Calculated properties

| Formula | Symmetry | Case | Theory | Remark | Result |
|---|---|---|---|---|---|
| monoclinic HfO2 | - | defect pair of silicon incorporated on the hafnium sublattice and silicon incorporated on the hafnium sublattice (Si_Hf–Si_Hf), charge -1, spin 1/2, about C1 symmetry, nucleus: O with 3 Hf at 2.11 to 2.21 Å, 2.59 Å from the atom with the most spin | HSE06 hybrid DFT | this charge is never the stable one | a_iso(¹⁷O) -40.1 MHz; axial component of the ¹⁷O hyperfine tensor, (A∥ − A_iso)/2 -6.87 MHz; electric quadrupole interaction constant eQV_zz/h of O-17 0.94 MHz; quadrupole asymmetry parameter 0.60; net spin within the atom's Voronoi cell 0.060 electrons; Ns↑ − Ns↓ in the atom's PAW sphere 0.005 electrons |
| HfSiO4 | I41/amd | defect pair of aluminum incorporated on the silicon sublattice and antisite silicon on the hafnium sublattice (Al_Si–Si_Hf), charge 0, spin 1/2, about C1 symmetry, nucleus: O with 1 Si at 1.64 Å and 1 Hf at 2.12 Å, 2.18 Å from the atom with the most spin | PBEsol on HSE06 geometries | a lower, rearranged state exists | a_iso(¹⁷O) -64.2 MHz; axial component of the ¹⁷O hyperfine tensor, (A∥ − A_iso)/2 -65.5 MHz; electric quadrupole interaction constant eQV_zz/h of O-17 6.25 MHz; net spin within the atom's Voronoi cell 0.413 electrons |
| α-Al2O3 | R-3c | defect pair of chlorine incorporated on the oxygen sublattice and fluorine incorporated on the oxygen sublattice (Cl_O–F_O), charge -1, spin 1/2, about C1 symmetry, nucleus: O with 4 Al at 1.83 to 2.14 Å, 3.34 Å from the atom with the most spin | HSE06 hybrid DFT | this charge is never the stable one | a_iso(¹⁷O) -38.8 MHz; axial component of the ¹⁷O hyperfine tensor, (A∥ − A_iso)/2 -3.94 MHz; electric quadrupole interaction constant eQV_zz/h of O-17 2.98 MHz; quadrupole asymmetry parameter 0.47; net spin within the atom's Voronoi cell 0.034 electrons; Ns↑ − Ns↓ in the atom's PAW sphere 0.004 electrons |
| ordered Hf0.5Zr0.5O2 | Pc | defect pair of aluminum incorporated on the hafnium sublattice and yttrium incorporated on the hafnium sublattice (Al_Hf–Y_Hf), polar orthorhombic phase, Hf and Zr in alternate (001) planes, charge -1, spin 1/2, about C1 symmetry, nucleus: O with 1 Al at 1.99 Å, 1 Hf at 2.06 Å, 1 Zr at 2.21 Å and 1 O at 2.29 Å, 2.29 Å from the atom with the most spin | DD-PBE0 on HSE06 geometries | this charge is never the stable one | a_iso(¹⁷O) -49.3 MHz; axial component of the ¹⁷O hyperfine tensor, (A∥ − A_iso)/2 -42.8 MHz; electric quadrupole interaction constant eQV_zz/h of O-17 -3.25 MHz; net spin within the atom's Voronoi cell 0.260 electrons |
| rutile GeO2 | - | copper incorporated on the germanium sublattice (Cu_Ge), charge -2, spin 1/2, about C2h symmetry, nucleus: O with 3 Ge at 1.87 to 1.90 Å, 4.44 Å from the atom with the most spin, mean of 4 alike | DD-PBE0 on HSE06 geometries | - | a_iso(¹⁷O) -1.38 MHz; axial component of the ¹⁷O hyperfine tensor, (A∥ − A_iso)/2 -0.51 MHz; electric quadrupole interaction constant eQV_zz/h of O-17 8.18 MHz; net spin within the atom's Voronoi cell 0.002 electrons |
| beta-Ga2O3 | C2/m | Pd on Ga's site, charge 0, spin 1/2, on the Ga site with 6 O at a mean 2.00 Å, about C1 symmetry, nucleus: O with 3 Ga at 1.85 to 2.02 Å and 1 Pd at 2.23 Å, 2.23 Å from the atom with the most spin | DD-PBE0 on HSE06 geometries | - | a_iso(¹⁷O) -73.9 MHz; axial component of the ¹⁷O hyperfine tensor, (A∥ − A_iso)/2 -20.0 MHz; electric quadrupole interaction constant eQV_zz/h of O-17 -2.49 MHz; net spin within the atom's Voronoi cell 0.117 electrons |
| alpha-quartz SiO2 | - | defect pair of hafnium incorporated on the silicon sublattice and zirconium incorporated on the silicon sublattice (Hf_Si–Zr_Si), charge +1, spin 1/2, about C1 symmetry, nucleus: O with 1 Si at 1.62 Å and 1 Zr at 1.90 Å, 2.52 Å from the atom with the most spin | r2SCAN on HSE06 geometries | in a test radical the isotropic part was over 25% off the all-electron value | a_iso(¹⁷O) -8.04 MHz; axial component of the ¹⁷O hyperfine tensor, (A∥ − A_iso)/2 -9.15 MHz |
| baddeleyite (ZrO2) | - | defect pair of fluorine incorporated on the oxygen sublattice and titanium incorporated on the zirconium sublattice (F_O–Ti_Zr), charge -1, spin 1, on the O site with 3 Zr at a mean 2.09 Å, about C1 symmetry, nucleus: O with 2 Zr at 1.99 to 2.07 Å and 1 Ti at 2.14 Å, 2.14 Å from the atom with the most spin | r2SCAN on HSE06 geometries | in a test radical the isotropic part was over 25% off the all-electron value | a_iso(¹⁷O) 1.44 MHz; axial component of the ¹⁷O hyperfine tensor, (A∥ − A_iso)/2 0.37 MHz |